{"compound": "InRhCo2C", "space_group": "P4/mmm", "method": "GGA-PBEsol", "D_calc [g cm⁻³]": 9.847, "mean nearest-neighbour distance [angstrom]": 2.085, "a-axis lattice constant [angstrom]": 3.807, "cell length c [angstrom]": 4.045, "⟨d⟩ from the In site to its 12 NNs [angstrom]": 2.749}
{"compound": "CoIr2Si4", "space_group": "C2/m", "method": "r²SCAN", "D_calc [g cm⁻³]": 9.598, "mean nearest-neighbour distance [angstrom]": 2.357, "a-axis lattice constant [angstrom]": 12.00, "b-axis lattice constant [angstrom]": 2.897, "cell length c [angstrom]": 6.136, "lattice angle β of the conventional cell [degrees]": 115.6}
{"compound": "Hg2Cd2S3Te", "space_group": "Cm", "method": "r²SCAN", "D_calc [g cm⁻³]": 6.292, "mean nearest-neighbour distance [angstrom]": 2.584, "a-axis lattice constant [angstrom]": 14.23, "b-axis lattice constant [angstrom]": 4.305, "cell length c [angstrom]": 7.442, "lattice angle β of the conventional cell [degrees]": 100.3}
{"compound": "ZnCdMnNbO6", "space_group": "P1", "system": "spins alternating (100) planes", "method": "r²SCAN", "D_calc [g cm⁻³]": 6.196, "mean nearest-neighbour distance [angstrom]": 1.948}
{"compound": "IrCo2PdSi4", "space_group": "Pmmm", "method": "r²SCAN", "D_calc [g cm⁻³]": 9.071, "mean nearest-neighbour distance [angstrom]": 2.503, "a-axis lattice constant [angstrom]": 3.280, "b-axis lattice constant [angstrom]": 3.836, "cell length c [angstrom]": 7.693, "⟨d⟩ from the Pd site to its 14 NNs [angstrom]": 2.705}
{"compound": "LiNbCoAl", "space_group": "F-43m", "system": "under uniaxial strain of -2.4% in the [110] direction", "method": "HSE06", "D_calc [g cm⁻³]": 6.144, "mean nearest-neighbour distance [angstrom]": 2.509, "shortest Co–X distance (X in the first shell) [angstrom]": 2.505, "longest Co bond length in the first coordination shell [angstrom]": 2.567, "average transverse strain [%]": 0.588}
{"compound": "Eu2Pt6Si", "space_group": "C2/m", "method": "GGA-PBEsol", "D_calc [g cm⁻³]": 15.63, "mean nearest-neighbour distance [angstrom]": 2.552, "a-axis lattice constant [angstrom]": 9.648, "b-axis lattice constant [angstrom]": 5.593, "cell length c [angstrom]": 6.109, "lattice angle β of the conventional cell [degrees]": 104.4}
{"compound": "Sn6N6TeS2", "space_group": "P-31m", "method": "GGA-PBEsol", "D_calc [g cm⁻³]": 6.927, "mean nearest-neighbour distance [angstrom]": 2.282, "a-axis lattice constant [angstrom]": 6.238, "cell length c [angstrom]": 7.029, "⟨d⟩ from the Sn site to its 4 NNs [angstrom]": 2.187}
{"compound": "Zr4SSe6Te", "space_group": "Cm", "method": "r2SCAN+D3(BJ)", "D_calc [g cm⁻³]": 5.305, "mean nearest-neighbour distance [angstrom]": 2.670, "a-axis lattice constant [angstrom]": 27.08, "b-axis lattice constant [angstrom]": 3.703, "cell length c [angstrom]": 6.410, "lattice angle β of the conventional cell [degrees]": 103.5}
{"compound": "K2TaBr6", "space_group": "Fm-3m", "system": "+1.5% (001) biaxial strain", "method": "r²SCAN", "D_calc [g cm⁻³]": 4.216, "mean nearest-neighbour distance [angstrom]": 2.814, "shortest Ta–X distance (X in the first shell) [angstrom]": 2.552, "longest Ta bond length in the first coordination shell [angstrom]": 2.567, "out-of-plane strain ε⊥ for the (001) orientation [%]": -1.710}
{"compound": "ZrVPd2Si4", "space_group": "Pmmm", "method": "GGA-PBEsol", "D_calc [g cm⁻³]": 6.822, "mean nearest-neighbour distance [angstrom]": 2.596, "a-axis lattice constant [angstrom]": 4.141, "b-axis lattice constant [angstrom]": 4.163, "cell length c [angstrom]": 6.598, "⟨d⟩ from the V site to its 7 NNs [angstrom]": 2.545}
{"compound": "ScSb3Se6", "space_group": "R-3m", "system": "R3m ordered phase, 0% dissimilar pairs", "method": "r2SCAN+rVV10", "D_calc [g cm⁻³]": 5.534, "mean nearest-neighbour distance [angstrom]": 2.787, "a-axis lattice constant [angstrom]": 3.983, "cell length c [angstrom]": 115.9}
{"compound": "Fr2As3", "space_group": "Fmmm", "method": "GGA-PBEsol", "D_calc [g cm⁻³]": 5.520, "mean nearest-neighbour distance [angstrom]": 2.946, "a-axis lattice constant [angstrom]": 9.754, "b-axis lattice constant [angstrom]": 10.50, "cell length c [angstrom]": 15.76, "⟨d⟩ from the As site to its 2 NNs [angstrom]": 2.396}
{"compound": "Ir4ZnGa3", "space_group": "R-3m", "method": "r²SCAN", "D_calc [g cm⁻³]": 15.80, "mean nearest-neighbour distance [angstrom]": 2.587, "a-axis lattice constant [angstrom]": 4.263, "cell length c [angstrom]": 20.90, "mean radius of the first coordination shell around the iridium site [angstrom]": 2.716}
{"compound": "ThTlLiSe3", "space_group": "Cmcm", "method": "r²SCAN", "D_calc [g cm⁻³]": 6.588, "mean nearest-neighbour distance [angstrom]": 2.733, "a-axis lattice constant [angstrom]": 4.323, "b-axis lattice constant [angstrom]": 14.11, "cell length c [angstrom]": 11.24, "⟨d⟩ from the Li site to its 4 NNs [angstrom]": 2.555}
{"compound": "ScPd2Ga", "space_group": "Cmcm", "method": "GGA-PBEsol", "D_calc [g cm⁻³]": 8.431, "mean nearest-neighbour distance [angstrom]": 2.612, "a-axis lattice constant [angstrom]": 3.367, "b-axis lattice constant [angstrom]": 10.52, "cell length c [angstrom]": 7.283, "⟨d⟩ from the Pd site to its 9 NNs [angstrom]": 2.766}
{"compound": "CoPtSi", "space_group": "P63/mmc", "method": "r²SCAN", "D_calc [g cm⁻³]": 12.66, "mean nearest-neighbour distance [angstrom]": 2.410, "a-axis lattice constant [angstrom]": 3.957, "cell length c [angstrom]": 5.459, "⟨d⟩ from the Pt site to its 14 NNs [angstrom]": 2.671}
{"compound": "Ru4Co5", "space_group": "I4/mmm", "method": "r²SCAN", "D_calc [g cm⁻³]": 10.43, "mean nearest-neighbour distance [angstrom]": 2.539, "a-axis lattice constant [angstrom]": 7.737, "cell length c [angstrom]": 3.717, "⟨d⟩ from the Co site to its 12 NNs [angstrom]": 2.586}
{"compound": "Cs2Sc2Bi2S", "space_group": "I4/mmm", "method": "r²SCAN", "D_calc [g cm⁻³]": 5.367, "mean nearest-neighbour distance [angstrom]": 3.001, "a-axis lattice constant [angstrom]": 5.013, "cell length c [angstrom]": 19.84, "⟨d⟩ from the Sc site to its 2 NNs [angstrom]": 2.506}
{"compound": "MgHgSn2Sb4", "space_group": "I-4", "method": "r²SCAN", "D_calc [g cm⁻³]": 5.654, "mean nearest-neighbour distance [angstrom]": 2.822, "a-axis lattice constant [angstrom]": 6.562, "cell length c [angstrom]": 38.86, "⟨d⟩ from the Hg site to its 4 NNs [angstrom]": 2.820}
{"compound": "FeRh2Te4", "space_group": "P-1", "method": "GGA-PBEsol", "D_calc [g cm⁻³]": 8.903, "mean nearest-neighbour distance [angstrom]": 2.606, "a-axis lattice constant [angstrom]": 3.940, "b-axis lattice constant [angstrom]": 6.554, "cell length c [angstrom]": 6.738, "mean radius of the first coordination shell around the tellurium site [angstrom]": 2.644}
{"compound": "Y2Ag2MgGa2", "space_group": "P1", "system": "Cm order", "method": "r²SCAN", "D_calc [g cm⁻³]": 6.324, "mean nearest-neighbour distance [angstrom]": 2.806}
{"compound": "Mn3Cr5", "space_group": "Im-3m", "method": "GGA-PBEsol", "D_calc [g cm⁻³]": 8.128, "mean nearest-neighbour distance [angstrom]": 2.415, "a-axis lattice constant [angstrom]": 5.578, "⟨d⟩ from the Mn site to its 8 NNs [angstrom]": 2.415}
{"compound": "Sn7Ge4Pb", "space_group": "P3m1", "method": "r²SCAN", "D_calc [g cm⁻³]": 5.837, "mean nearest-neighbour distance [angstrom]": 2.690, "a-axis lattice constant [angstrom]": 4.466, "cell length c [angstrom]": 21.89, "⟨d⟩ from the Pb site to its 4 NNs [angstrom]": 2.786}